Computed values

Within PBE, Si$_{3}$Ge$_{2}$Sn (P3m1) (uniaxial strain ε = +1% along [1$\bar{1}$00]) is found to have a DOS within ~0.2 eV of E$_{F}$ of 0.065 states/eV per atom, an E(ε) − E(0) of 0.705 meV atom⁻¹ and a uniaxial stress (tension positive) of 1.051 GPa.
Ni$_{2}$NBr (P$\bar{4}$m2) was studied in revTPSS, where its DOS within ~0.2 eV of E$_{F}$ equals 0.722 states/eV per atom and its ⟨v$_{F}$⟩ equals 2.331 10⁵ m/s.
MnAuNiIn (F$\bar{4}$3m) (shear strain of +2.25% between the [110] and [001] directions) was studied in vdW-DF, where its DOS within ~0.2 eV of E$_{F}$ equals 0.569 states/eV per atom, its ⟨v$_{F}$⟩ equals 5.727 10⁵ m/s, its spin polarisation of the electronic states near the Fermi level equals -31.29 % and its maximum site-projected spin moment equals 3.693 Bohr magnetons.
Within MS2, hafnium niobium oxide (HfNbO₄) (P-4m2, #115) is found to have a DOS within ~0.2 eV of E$_{F}$ of 0.677 states/eV per atom.
PdAuSn$_{8}$ (C222) (biaxially strained by +2% in the (001) plane) was studied in WC, where its DOS within ~0.2 eV of E$_{F}$ equals 0.468 states/eV per atom.
Within WC, YLuSbBi (R3m) is found to have a DOS within ~0.2 eV of E$_{F}$ of 0.157 states/eV per atom and a ⟨v$_{F}$⟩ of 7.045 10⁵ m/s.
Within BLYP, HfVS$_{4}$ (I$\bar{4}$m2) (under 5 GPa pressure) is found to have a DOS within ~0.2 eV of E$_{F}$ of 0.445 states/eV per atom, a spin polarisation of the electronic states near the Fermi level of 48.38 % and a maximum site-projected spin moment of 0.834 Bohr magnetons.
Within LAK, NbWSSe$_{3}$ (P3m1) is found to have a DOS within ~0.2 eV of E$_{F}$ of 0.432 states/eV per atom.
ordered Nb$_{0.5}$Ta$_{0.5}$ (Cmmm) was studied in LDA, where its DOS within ~0.2 eV of E$_{F}$ equals 1.394 states/eV per atom and its ⟨v$_{F}$⟩ equals 5.439 10⁵ m/s.
BaCaNb$_{2}$O$_{6}$ (P4/mmm) (biaxially strained by +0.75% in the (110) plane) was studied in revPBE, where its DOS within ~0.2 eV of E$_{F}$ equals 0.251 states/eV per atom.
Within PBE, HfNbTe$_{4}$ (P2/m) (at the lattice parameters of HfVTe$_{4}$) is found to have a DOS within ~0.2 eV of E$_{F}$ of 0.587 states/eV per atom.
TaOTe (Pmn2$_{1}$) was studied in PBE, where its DOS within ~0.2 eV of E$_{F}$ equals 0.607 states/eV per atom.
Within r2SCAN, SnSi4C (P3m1) is found to have a DOS within ~0.2 eV of E$_{F}$ of 0.160 states/eV per atom.
TaHfSi$_{2}$ (P2$_{1}$/m) was studied in PBE+rVV10L, where its DOS within ~0.2 eV of E$_{F}$ equals 0.411 states/eV per atom.
SbAl$_{2}$PAs$_{2}$ (I$\bar{4}$m2) (under 2 GPa pressure) was studied in TPSS, where its DOS within ~0.2 eV of E$_{F}$ equals 0.337 states/eV per atom.
Within PBE, an ultrathin sheet of NbMoSe$_{4}$ (in-plane strain: +2.25%, biaxial) is found to have a DOS within ~0.2 eV of E$_{F}$ of 0.574 states/eV per atom, an E(ε) − E(0) of 11.32 meV atom⁻¹ and a mean in-plane 2D stress (positive = tensile) of 2.453 N/m.
ordered Hf$_{0.5}$Ti$_{0.5}$Si$_{2}$ (Amm2) was studied in PBEsol, where its DOS within ~0.2 eV of E$_{F}$ equals 0.230 states/eV per atom.
Ta$_{3}$W$_{2}$Al$_{5}$ (P4/mmm) (at the lattice parameters of Ta$_{3}$W$_{2}$Ru$_{5}$) was studied in PBEsol, where its DOS within ~0.2 eV of E$_{F}$ equals 0.817 states/eV per atom.
Within PBE, NiSb (P63/mmc) (on the lattice of PdSb) is found to have a DOS within ~0.2 eV of E$_{F}$ of 0.697 states/eV per atom, a ⟨v$_{F}$⟩ of 5.309 10⁵ m/s and a maximum site-projected spin moment of 0.000 Bohr magnetons.
Within LDA, rock salt tantalum(IV) carbide (Fm$\bar{3}$m) is found to have a DOS within ~0.2 eV of E$_{F}$ of 0.301 states/eV per atom and a ⟨v$_{F}$⟩ of 9.840 10⁵ m/s.
Within GFN1-xTB (tight binding), SnSi$_{3}$C$_{2}$Ge$_{2}$ (Cm) is found to have a DOS within ~0.2 eV of E$_{F}$ of 0.245 states/eV per atom.
ordered Ge$_{1.5}$Si$_{0.5}$C (P3m1) (under 2 GPa pressure) was studied in LDA, where its DOS within ~0.2 eV of E$_{F}$ equals 0.303 states/eV per atom.
Within r2SCAN, InBiS$_{2}$ (P$\bar{6}$m2) is found to have a DOS within ~0.2 eV of E$_{F}$ of 0.185 states/eV per atom and a ⟨v$_{F}$⟩ of 4.135 10⁵ m/s.
TaMoAs$_{2}$Cl$_{2}$ (Cm) (+2.4% uniaxial deformation along [001], cell otherwise fixed) was studied in LDA, where its DOS within ~0.2 eV of E$_{F}$ equals 0.490 states/eV per atom.